DFT results

Task: estimate the rev-vdW-DF2 result for the band of the O-H stretch of weakly hydrogen-bonded OH bonded to Si (the higher in wavenumber of 2 such; 2 modes per cell) at the reacting site before the step O-HfCl3* + glycol → O-HfCl2(OCH2CH2OH)* + HCl (earlier: HfCl4 binds at O-H and loses Cl as HCl) on α-cristobalite SiO<sub>2</sub>(101) with a single-silanol density of 4.9 nm⁻² (1.6 nm² cell) (remark: not checked against measurements).
Answer: infrared intensity (per cell, field normal to the surface) 77 km/mol

Q: What does r2SCAN+rVV10 give for the reaction La-O + H2 → La-H + H-O of one molecule with one La-O bond in La<sub>2</sub>Si<sub>2</sub>O<sub>7</sub> in non-crystalline form (at one 2.64 Å bond picked as typical, with the attacked La bonded to 8 O, and the leaving O to 1 Si and 3 La at angles of 94°, 98° and 113° to the bond, with the molecule beside it, before it reacts) (remark: a learned potential made the glass)?
A: The distance from the attacked La to the leaving O is 2.62 Å, the distance from the attacked La to the molecule's attacking H is 2.72 Å, the distance from the molecule's attacking H to the transferred H is 0.75 Å and the distance from the leaving O to the transferred H is 2.84 Å.

Q: What does HSE06 on r2SCAN geometries give for an O atom (bonded to 2 Ga and 2 Zn; to 2 Ga and 1 Zn without the defect; 3.09 Å from the defect) at interstitial H (charge -1; as a hydroxyl; nearest metals Ga at 2.3 Å, Zn at 2.6 Å, Zn at 2.7 Å, Ga at 2.7 Å and Ga at 3.4 Å) in amorphous Ga-Zn-O with Ga:Zn = 1:5 (remark: such values missed their lab check; a learned potential made the glass; metals trap two of the electrons, and in HSE06 such forms are almost never as stable as charge +1; the sign means little, as η is near 1)?
A: The quadrupole coupling C_Q of ¹⁷O is 4.25 MHz.

Task: estimate the LAK on r2SCAN geometries result for a Ga atom (bonded to 5 O; 3.15 Å from the defect) at interstitial H (charge +1; as a hydroxyl; nearest metals Ga at 2.4 Å, In at 2.6 Å, Ga at 2.7 Å, Ga at 3.1 Å and Ga at 3.2 Å) in amorphous In-Ga-Zn oxide (In:Ga:Zn = 3:2:1) (remark: such values missed their lab check; a learned potential made the glass; includes a lasting rearrangement of the glass; the sign means little, as η is near 1).
Answer: quadrupole coupling C_Q of ⁷¹Ga -4.7 MHz

Task: estimate the HSE06 result for the Si<sub>Ga</sub>-Si<sub>Ga</sub> associate in cubic GaP (charge +1, spin 1/2, about C2v symmetry, nucleus: Ga with 4 P at 2.35 to 2.39 Å, 3.78 Å from the atom with the most spin, mean of 4 alike) (remark: the isotropic part lacks core polarization).
Answer: isotropic ⁶⁹Ga hyperfine coupling a 15.3 MHz and axial ⁶⁹Ga hyperfine coupling b (A∥ = a + 2b) -0.64 MHz

Q: What does transition-state theory on RPBE give for a single Zr adatom at a B step (with a triangular microfacet) of Au(111) (remark: the same calculation in r2SCAN+rVV10 missed its lab check on barriers; the prefactor is assumed, and may be tenfold off)?
A: The rate per path of hopping on the terrace (25 °C) is 2.1e+11 s⁻¹.

Task: estimate the PBEsol result for a cluster of 3 rhodium atoms on hydroxylated monoclinic HfO<sub>2</sub>(-111) with terminal and bridging OH densities of 2.3 and 2.3 per nm² (unreacted with the surface) (remark: the same calculation in r2SCAN+rVV10 missed its lab check; rests on an intact structure that is metastable against reacting with the surface).
Answer: energy of the heaped or upright form less the flat-lying form -0.04 eV

Task: estimate the harmonic transition-state theory on r2SCAN+rVV10//rev-vdW-DF2 result for the reaction Al(C2H5)2Cl* → Al(C2H5)Cl* + C2H5* on Al-terminated Ni2Al3(10-11) (remark: the same calculation in rev-vdW-DF2 missed its lab check on barriers).
Answer: log10 of the forward rate constant in s⁻¹ (200 °C) 10.0, log10 of the forward rate constant in s⁻¹ (300 °C) 10.3, log10 of the forward rate constant in s⁻¹ (400 °C) 10.6, log10 of the backward rate constant in s⁻¹ (300 °C, per site at unit coverages) 6.7 and log10 of the reaction probability per collision from the gas (300 °C) 0.0

Q: What does r2SCAN give for an In atom (bonded to 6 O; 3.99 Å from the defect) at an O vacancy with one H 2.1 Å away (charge -1; as H on metal; the missing O was bonded to 1 In and 2 Ga; the metals nearest to the vacant site are Ga at 1.6 Å, Ga at 1.6 Å, In at 2.3 Å, Ga at 3.5 Å and Ga at 3.8 Å) in a-InGaZnO (In:Ga:Zn = 2:3:1) (remark: not checked against measurements; a learned potential made the glass; metals trap two of the electrons, and in HSE06 such forms are almost never as stable as charge +1; without the cell's charged background, about 0.2 eV higher per unit of positive charge; with the core hole its sign may differ)?
A: The initial-state In 1s binding-energy shift (relative to its element's mean in the defect-free film) is 0.14 eV and the initial-state In 1s binding-energy shift (relative to the same atom without the defect) is 0.06 eV.

Q: What does TASK on r2SCAN geometries give for Bi-doped InSb (F-43m, 9.0×10²⁰ cm⁻³, 6.25% of Sb sites substituted) (periodic array of neutral dopants, at the undoped r2SCAN+rVV10 lattice, no spin-orbit coupling) (remark: not checked against measurements)?
A: The number of free carriers per dopant in the host's bands is 0.00.

Task: estimate the PBEsol on r2SCAN geometries result for the point defect Be<sub>i</sub> in trigonal Nb<sub>2</sub>N [P-31m] (remark: not checked against measurements).
Answer: solution energy (against bulk Be) 2.04 eV

Q: What does r2SCAN+rVV10 give for initially clean Al(100) after adsorption of 6.3 S atoms per nm² (1.27 nm² cell) (remark: a rebuilt layer, which a real surface needn't reach; this method missed its lab check on level shifts)?
A: The work function is 4.86 eV and the change in work function from the unmodified surface is 0.44 eV.